[r²SCAN] tetragonal ZnTaMg in P4/nmm: density of states within about 0.2 eV of the Fermi level = 0.444 states/eV per atom, Drude plasma energy (mean over directions) = 4.446 eV, Drude plasma energy (in the basal plane) = 5.077 eV, Drude plasma energy (along c) = 2.785 eV, resistivity times mean free path, ρλ (mean over directions) = 15.93 10⁻¹⁶ Ω m², resistivity times mean free path, ρλ (in the basal plane) = 12.35 10⁻¹⁶ Ω m²
[PBEsol] rhombohedral Pb3Mg2S3Se2 in R-3m: lowest optical phonon at the zone centre (negative if imaginary) = 36.70 cm⁻¹
[r²SCAN] tetragonal Cd2GeSiBi4 in I-4, pressure: 3 GPa: volume = 32.1 Å³/atom
[HSE06] Mo3B4 in Immm (remark: without LO-TO splitting): highest zone-center phonon = 793 cm-1
[PET-MAD-S 1.6+D3(BJ) (machine-learned potential)] LaAlS2 in P21/m: formation energy = -1.74 eV/atom
[SCAN] cubic Cu3PSe4 in P-43m (remark: doubtful: it includes the strain energy of another functional's geometry): formation energy = -0.14 eV/atom
[r²SCAN] rhombohedral Zn3RuCa2 in R-3m: density = 5.620 g/cm³, mean distance to the nearest neighbour = 2.826 Å, lattice constant a = 5.437 Å, lattice constant c = 13.07 Å, mean distance from the Ru site to its 6 nearest neighbours = 2.684 Å
[PBEsol] tetragonal Hg2Cd2MgSe5 in I-4m2 (remark: doubtful: the gap is so narrow that the bands may be crossed or inverted): calculated band gap = 0.09 eV